| Compound | Space group | Case | Method | Result |
|---|---|---|---|---|
| Ba2Pd2Bi intermetallic | Immm, #71 | - | r2SCAN+rVV10 | plasma frequency 3.27 eV; √⟨v_F²⟩ 5.01 ×10⁵ m/s; bulk resistivity × electron mean free path 24.7 ×10⁻¹⁶ Ω m²; minimum plasma frequency 1.52 eV; Drude plasma energy (maximum over directions) 4.52 eV; resistivity–mean free path product along the best axis 13.8 ×10⁻¹⁶ Ω m² |
| As1 I5 Sn1 | P-1, #2 | Mössbauer hyperfine parameters of 119Sn | r2SCAN+rVV10 | δ_IS (Sn, rel. to CaSnO3 or SnO2) 3.78 mm/s; tin quadrupole splitting Δ 0.35 mm/s; principal EFG component V_zz at the Sn site -4.09 ×10²¹ V/m²; electric field gradient asymmetry η at the tin nucleus 0.35 |